Simulation summary

crystal	case	method	remark	core-level Ge 3d5/2 binding energy (from the vacuum level of the adsorbate-free surface, calibrated to one measured line) [eV]	core-level Ge 3d5/2 binding-energy shift (relative to the substrate's own line) [eV]
hydrogen-passivated Ge(100)-2×1 surface with a single H on every dimer atom	surface Ge atom (bonded to 3 Ge, and to Sn of the adsorbate; level with the adsorbate-free surface's top heavy atom) beside the adsorbed product of the step Ge-H* + Sn(NMe2)4 → Ge-Sn(NMe2)3* + HNMe2, coverage 0.78 per nm²	PBEsol ΔSCF on r²SCAN+rVV10 geometries	its lab check passed, but had no case like this; a 3p hole stands in for the 3d one; the product may have lower forms	33.72	0.02